Within r2SCAN+U, CoP<sub>2</sub>O<sub>7</sub> [P2<sub>1</sub>] is found to have a Bader volume averaged over Co sites of 6.6 Å3, a Bader volume averaged over P sites of 2.8 Å3 and a Bader volume averaged over O sites of 14.4 Å3.
AuPtSbO<sub>6</sub> [C2/c] was studied in DFT-r2SCAN, where its Bader volume averaged over Pt sites equals 12.5 Å3, its Bader volume averaged over Au sites equals 17.2 Å3, its Bader volume averaged over Sb sites equals 9.4 Å3 and its Bader volume averaged over O sites equals 12.2 Å3.
Cr2NiPd8 [C2/m] was studied in DFT-r2SCAN, where its Bader volume averaged over Cr sites equals 10.7 Å3, its Bader volume averaged over Ni sites equals 11.4 Å3 and its Bader volume averaged over Pd sites equals 15.8 Å3.
Within DFT-r2SCAN, Ir<sub>6</sub>NpU [P4/mmm] is found to have a Bader volume averaged over U sites of 15.2 Å3, a Bader volume averaged over Np sites of 15.9 Å3 and a Bader volume averaged over Ir sites of 16.8 Å3.
Within DFT-r2SCAN, In<sub>5</sub>Co<sub>2</sub>Ca [Immm] is found to have a Bader volume averaged over Ca sites of 16.5 Å3, a Bader volume averaged over Co sites of 18.4 Å3 and a Bader volume averaged over In sites of 24.6 Å3.
NiTaBaS<sub>3</sub> [P2<sub>1</sub>/m] was studied in DFT-r2SCAN, where its Bader volume averaged over Ba sites equals 24.2 Å3, its Bader volume averaged over Ni sites equals 11.6 Å3, its Bader volume averaged over Ta sites equals 13.2 Å3 and its Bader volume averaged over S sites equals 22.8 Å3.
C₁₀H₁₂CoNO₇P [No. 2] was studied in r2SCAN+rVV10, where its Bader volume averaged over N sites equals 10.4 Å3, its Bader volume averaged over H sites equals 4.7 Å3, its Bader volume averaged over Co sites equals 9.2 Å3, its Bader volume averaged over C sites equals 9.3 Å3, its Bader volume averaged over P sites equals 3.4 Å3 and its Bader volume averaged over O sites equals 15.4 Å3.
Pd<sub>8</sub>Ni<sub>2</sub>Mn [C2/m] was studied in DFT-r2SCAN, where its Bader volume averaged over Mn sites equals 10.7 Å3, its Bader volume averaged over Ni sites equals 11.1 Å3 and its Bader volume averaged over Pd sites equals 15.5 Å3.
Sn<sub>2</sub>Sr<sub>5</sub>Sb [I4/mcm] was studied in DFT-r2SCAN, where its Bader volume averaged over Sr sites equals 24.1 Å3, its Bader volume averaged over Sn sites equals 51.5 Å3 and its Bader volume averaged over Sb sites equals 64.1 Å3.
Within DFT-r2SCAN, CoPd4Pt3 [C2/m] is found to have a Bader volume averaged over Co sites of 10.7 Å3, a Bader volume averaged over Pd sites of 14.5 Å3 and a Bader volume averaged over Pt sites of 16.5 Å3.
Within DFT-r2SCAN, CoRuSn4 [I422] is found to have a Bader volume averaged over Co sites of 13.8 Å3, a Bader volume averaged over Ru sites of 18.4 Å3 and a Bader volume averaged over Sn sites of 20.6 Å3.
Ce2PtGa [Amm2] was studied in DFT-r2SCAN, where its Bader volume averaged over Ce sites equals 23.0 Å3, its Bader volume averaged over Pt sites equals 29.5 Å3 and its Bader volume averaged over Ga sites equals 24.1 Å3.
Within r2SCAN+rVV10, CoCeKSe<sub>3</sub> [Cmcm] is found to have a Bader volume averaged over K sites of 21.5 Å3, a Bader volume averaged over Ce sites of 20.0 Å3, a Bader volume averaged over Co sites of 14.5 Å3 and a Bader volume averaged over Se sites of 36.2 Å3.
Pd<sub>12</sub>CoFe<sub>3</sub> [P4/mmm] was studied in DFT-r2SCAN, where its Bader volume averaged over Fe sites equals 10.7 Å3, its Bader volume averaged over Co sites equals 11.3 Å3 and its Bader volume averaged over Pd sites equals 15.5 Å3.
AlAu<sub>2</sub>U [Pnma] was studied in DFT-r2SCAN, where its Bader volume averaged over U sites equals 21.9 Å3, its Bader volume averaged over Au sites equals 25.7 Å3 and its Bader volume averaged over Al sites equals 9.2 Å3.
Within r2SCAN+rVV10, PuGdH<sub>2</sub>I<sub>4</sub> [P-6m2] is found to have a Bader volume averaged over Gd sites of 16.9 Å3, a Bader volume averaged over Pu sites of 20.2 Å3, a Bader volume averaged over H sites of 8.1 Å3 and a Bader volume averaged over I sites of 41.4 Å3.
Within DFT-r2SCAN, Sn<sub>2</sub>Sr<sub>5</sub>As [I4/mcm] is found to have a Bader volume averaged over Sr sites of 23.9 Å3, a Bader volume averaged over Sn sites of 50.2 Å3 and a Bader volume averaged over As sites of 55.5 Å3.
Within r2SCAN+rVV10, Rb<sub>6</sub>OCl<sub>3</sub> [R-3c] is found to have a Bader volume averaged over Rb sites of 31.6 Å3, a Bader volume averaged over O sites of 19.3 Å3 and a Bader volume averaged over Cl sites of 40.3 Å3.
Within DFT-r2SCAN, CoMg<sub>14</sub>Sb [P-6m2] is found to have a Bader volume averaged over Co sites of 53.4 Å3 and a Bader volume averaged over Sb sites of 49.8 Å3.
Within DFT-r2SCAN, Sc5Co2Sn [I4/mcm] is found to have a Bader volume averaged over Sc sites of 13.4 Å3, a Bader volume averaged over Co sites of 26.2 Å3 and a Bader volume averaged over Sn sites of 44.2 Å3.
La5GaGe2 [I4/mcm] was studied in DFT-r2SCAN, where its Bader volume averaged over La sites equals 27.6 Å3, its Bader volume averaged over Ga sites equals 36.0 Å3 and its Bader volume averaged over Ge sites equals 30.5 Å3.
Within DFT-r2SCAN, RhLa<sub>2</sub>Sr [P6<sub>3</sub>/mmc] is found to have a Bader volume averaged over Sr sites of 48.8 Å3, a Bader volume averaged over La sites of 36.9 Å3 and a Bader volume averaged over Rh sites of 32.9 Å3.
Zn<sub>5</sub>Ce [P6/mmm] was studied in DFT-r2SCAN, where its Bader volume averaged over Ce sites equals 22.0 Å3 and its Bader volume averaged over Zn sites equals 16.5 Å3.
Np<sub>2</sub>AcRb<sub>3</sub>Te<sub>6</sub> [C2/m] was studied in r2SCAN+rVV10, where its Bader volume averaged over Rb sites equals 30.2 Å3, its Bader volume averaged over Ac sites equals 27.6 Å3, its Bader volume averaged over Np sites equals 24.5 Å3 and its Bader volume averaged over Te sites equals 52.6 Å3.
Ga<sub>2</sub>Rh<sub>4</sub>CoMn [P4/mmm] was studied in DFT-r2SCAN, where its Bader volume averaged over Mn sites equals 9.9 Å3, its Bader volume averaged over Co sites equals 10.2 Å3, its Bader volume averaged over Rh sites equals 16.3 Å3 and its Bader volume averaged over Ga sites equals 11.1 Å3.
Li6AgU2N6 [P-31c] was studied in DFT-r2SCAN, where its Bader volume averaged over Li sites equals 3.2 Å3, its Bader volume averaged over Ag sites equals 18.3 Å3, its Bader volume averaged over U sites equals 15.5 Å3 and its Bader volume averaged over N sites equals 16.5 Å3.
GaLa<sub>3</sub>O [C2/m] was studied in r2SCAN+rVV10, where its Bader volume averaged over La sites equals 33.1 Å3, its Bader volume averaged over Ga sites equals 30.8 Å3 and its Bader volume averaged over O sites equals 15.1 Å3.
CaSr<sub>2</sub> [P-3m1] was studied in DFT-r2SCAN, where its Bader volume averaged over Ca sites equals 63.0 Å3.
Pt<sub>2</sub>YCe [Amm2] was studied in DFT-r2SCAN, where its Bader volume averaged over Ce sites equals 19.9 Å3, its Bader volume averaged over Y sites equals 15.3 Å3 and its Bader volume averaged over Pt sites equals 28.3 Å3.
Within DFT-r2SCAN, VRh4Zn2Ge [P4/mmm] is found to have a Bader volume averaged over V sites of 9.5 Å3, a Bader volume averaged over Rh sites of 16.3 Å3, a Bader volume averaged over Zn sites of 10.4 Å3 and a Bader volume averaged over Ge sites of 12.3 Å3.
Within DFT-r2SCAN, In<sub>5</sub>Pd<sub>4</sub>Ce<sub>2</sub> [P2<sub>1</sub>/m] is found to have a Bader volume averaged over Ce sites of 21.7 Å3, a Bader volume averaged over Pd sites of 21.4 Å3 and a Bader volume averaged over In sites of 21.0 Å3.
Within DFT-r2SCAN, Ga<sub>2</sub>Ba<sub>6</sub>Sb [Immm] is found to have a Bader volume averaged over Ba sites of 39.0 Å3, a Bader volume averaged over Ga sites of 43.2 Å3 and a Bader volume averaged over Sb sites of 66.1 Å3.